Q: What does DFT-r2SCAN give for Ru2BiO6 (space group P-31m) (+1% biaxial strain in the (0001) plane)?
A: The power reflection coefficient at 589 nm is 16.55 %, the real refractive index (589 nm) is 2.172, the extinction coefficient at 589 nm is 0.590, the real refractive index (193 nm) is 2.120 and the extinction coefficient at 193 nm is 1.786.

Task: estimate the DFT-r2SCAN result for Na2Ag2GeSn (space group P-6m2).
Answer: power reflection coefficient at 589 nm 68.89 %, real refractive index (589 nm) 1.879, extinction coefficient at 589 nm 3.984, real refractive index (193 nm) 0.793 and extinction coefficient at 193 nm 1.573